First-principles data

| crystal | symmetry | system | functional | QTAIM charge of the La atom with the defect in the +1 charge state [e] |
|---|---|---|---|---|
| ordered Mg0.125Zn0.875Se | No. 216 | La_{Zn}, ordered compound, not a random alloy, Wyckoff site 4b, 4 × Se at d_avg = 2.47 Å | r2SCAN | 1.84 |